Calculated properties

Compound	Space group	Case	Method	Result
Sr6WO6F6	R-3	-	r²SCAN+rVV10	shear modulus 39 GPa; Young's modulus 101 GPa
BaYCuSe₃	Pnma	H in an interstitial position	the study of a defect (r²SCAN, against HSE06's band edges)	formation energy of interstitial H⁺ at the valence-band top 1.05 eV; defect's formation energy in mid-gap, under the growth that favours it 1.86 eV
In2MoO6	P321	-	r2SCAN	bulk modulus 163 GPa
ScTi₈N₉	I4/mmm	-	r2SCAN	shear modulus 196 GPa; Young's modulus 479 GPa